Simulation summary

crystal & space group & theory & result \\
\hline
Ti2RuCoSb2 & R3m, rhombohedral & SevenNet-0 (machine-learned potential) & VRH shear modulus G 28.13 GPa; isotropic Young's modulus in the Voigt–Reuss–Hill (VRH) scheme 78.37 GPa; C11 160.2 GPa; C12 106.7 GPa; C13 104.1 GPa; C33 149.3 GPa \\
Mg3YLu2Rh2Au & Amm2, orthorhombic & PET-OMat-S (machine-learned potential) & VRH shear modulus G 26.57 GPa; isotropic Young's modulus in the Voigt–Reuss–Hill (VRH) scheme 71.58 GPa; polycrystalline Poisson's ratio ν (Hill average) 0.347; polycrystalline longitudinal sound velocity 3.744 km s⁻¹; transverse sound velocity vt of the polycrystalline aggregate 1.813 km s⁻¹; ΘD (elastic) 220.3 K \\